Nb2Pt3 [C2/m], Au substituting for Pt (next to 8 Nb and 4 Pt), 1 in 21 / N12 (remark: doubtful: it includes the strain energy of another functional's geometry) / substitution energy 1.02 eV
Hf$_{3}$ZrSe$_{7}$Te [P3m1], $\mathrm{Br_{Se}}$ (site 5 of 7), 1/21 substitution / HSE06+D3(BJ) (remark: doubtful: it includes the strain energy of another functional's geometry) / substitution energy 0.07 eV
Co3Si [P63/mmc], Re substituting for Si, 1 in 6 / r²SCAN / substitution energy 1.34 eV
Ga$_{2}$SeTe$_{2}$ [Cm], $\mathrm{Sb_{Te}}$, 1/14 substitution / LDA (remark: doubtful: it includes the strain energy of another functional's geometry) / substitution energy 1.01 eV
HfZrGa2 [Cc], Si substituting for Ga (next to 2 Ga, 3 Hf and 4 Zr), 1 in 16 / BEEF-vdW (remark: doubtful: it includes the strain energy of another functional's geometry) / substitution energy -0.74 eV
TaWS$_{3}$Se, $\mathrm{Cl_{S}}$ (site 1 of 3) in a sheet, 1/18 substitution / LDA (remark: doubtful: it includes the strain energy of another functional's geometry) / substitution energy -0.38 eV
SrSc$_{2}$Te$_{4}$ [P2$_{1}$/m], $\mathrm{Ba_{Sr}}$, 1/4 substitution / rev-vdW-DF2 (remark: doubtful: it includes the strain energy of another functional's geometry) / substitution energy -0.17 eV
Pb2SnSe2Te [P3m1], Cu substituting for Sn, 1 in 4 / r2SCAN+rVV10 (remark: doubtful) / substitution energy 1.13 eV
HgBa$_{2}$CuO$_{4}$ [P4/mmm], $\mathrm{Ag_{Cu}}$, 1/4 substitution / vdW-DF-cx (remark: doubtful: it includes the strain energy of another functional's geometry) / substitution energy 1.39 eV
AlB2-type TiB2 [P6/mmm], Ge substituting for Ti, 1 in 8 / GGA-PBEsol / substitution energy 7.15 eV
K$_{5}$LiSb$_{2}$ [R$\bar{3}$m], $\mathrm{Cd_{Li}}$, 1/4 substitution / MS-PBEl (remark: doubtful: it includes the strain energy of another functional's geometry) / substitution energy 0.83 eV
In$_{2}$Ga$_{6}$As$_{5}$Sb$_{3}$ [P3m1], $\mathrm{S_{As}}$ (site 3 of 5), 1/15 substitution / r²SCAN / substitution energy 0.39 eV
SrPtAu11 [P-1], Pd substituting for Au (next to 11 Au, 1 Pt and 1 Sr), 1 in 22 / PET-OMat-S (machine-learned potential) / substitution energy -0.13 eV
Nb$_{3}$CrAl$_{2}$C$_{2}$ [P3m1], $\mathrm{Sn_{Al}}$ (15-fold site), 1/8 substitution / rMS-RPBEl (remark: doubtful: it includes the strain energy of another functional's geometry) / substitution energy 0.30 eV
Zr2Ni12Si7 [P-3], Sb substituting for Si (6-fold site), 1 in 14 / SevenNet-0 (machine-learned potential) / substitution energy 1.30 eV
squaric acid (C$_{2}$HO$_{2}$), $\mathrm{Br_{O}}$ (site 4 of 4), 1/16 substitution / vdW-DF (remark: doubtful: it includes the strain energy of another functional's geometry) / substitution energy 3.64 eV
CaPdIn$_{5}$ [P4/mmm], $\mathrm{Mg_{In}}$ (11-fold site), 1/20 substitution / GGA-PBEsol / substitution energy -0.13 eV
Zr$_{5}$Pb$_{3}$P [P6$_{3}$/mcm], $\mathrm{O_{P}}$, 1/4 substitution / r²SCAN / substitution energy -1.53 eV
Mg$_{4}$STe$_{3}$ [Pmn2$_{1}$], $\mathrm{O_{S}}$, 1/4 substitution / r2SCAN+D4 / substitution energy -1.41 eV
Ag$_{4}$Zn [C2/m], $\mathrm{Li_{Ag}}$ (next to 8 Ag and 4 Zn), 1/28 substitution / GGA-PBEsol / substitution energy -0.49 eV
WAl5 [P6322], Fe substituting for Al (site 2 of 3), 1 in 40 / MACE-MPA-0 (machine-learned potential) / substitution energy 0.22 eV
4Hb-TaSe2 [P63/mmc], Lu substituting for Ta (site 2 of 2), 1 in 12 / rVV10 / substitution energy -0.86 eV
AlAsSiS, $\mathrm{In_{Al}}$ in a sheet, 1/12 substitution / HSE06 / substitution energy 0.82 eV
CsC$_{2}$N$_{5}$ [C2/c], $\mathrm{Al_{C}}$ (2-fold site), 1/8 substitution / r2SCAN+rVV10 (remark: doubtful: it includes the strain energy of another functional's geometry) / substitution energy 2.44 eV
Sn3Ge4Si5 [Cm], Sb substituting for Sn (next to 2 Ge, 1 Si and 1 Sn), 1 in 6 / PET-OMat-S (machine-learned potential) / substitution energy 0.31 eV
Ga$_{6}$Al$_{2}$Se$_{5}$S$_{3}$ [P3m1], $\mathrm{P_{S}}$ (site 2 of 3), 1/9 substitution / MACE-MPA-0+D3(BJ) (machine-learned potential) / substitution energy 1.53 eV
Pb$_{7}$S$_{3}$SeTe$_{3}$ [Cm], $\mathrm{Au_{Pb}}$ (site 4 of 7), 1/21 substitution / GGA-PBEsol / substitution energy 2.09 eV
K$_{2}$H$_{2}$FeOF$_{5}$ [C2/c], $\mathrm{Ca_{K}}$, 1/8 substitution / GGA-PBEsol / substitution energy -2.78 eV
MgLa$_{2}$Cu$_{4}$Si$_{3}$ [C222], $\mathrm{Zn_{Si}}$ (5-fold site), 1/9 substitution / r2SCAN+SOC (remark: doubtful: it includes the strain energy of another functional's geometry) / substitution energy 1.01 eV
Mg$_{3}$Pt$_{3}$Zn$_{2}$ [P6$_{3}$/mcm], $\mathrm{Ga_{Zn}}$, 1/8 substitution / GGA-PBEsol (remark: doubtful) / substitution energy -0.19 eV
RbK₃Au₂P₂ [No. 6], barium dopant on a potassium site (site 2 of 3), 1 out of 12 / r2SCAN+D3(BJ) (remark: doubtful) / substitution energy -0.08 eV
Pt$_{5}$ZnAs [P4/mmm], $\mathrm{P_{As}}$, 1/4 substitution / MS0 (remark: doubtful: it includes the strain energy of another functional's geometry) / substitution energy -0.31 eV